Simulation summary

| crystal | symmetry | functional | calculated density [g/cc] | energy relative to competing phases [meV/atom] | atomisation energy per atom [eV atom⁻¹] | measured |
|---|---|---|---|---|---|---|
| monoclinic CuReO4 | No. 15 | DFT (r2SCAN) | 7.13 | 27 | 5.21 | CuReO4 (phase not stated): density 5.7 g/cm³ |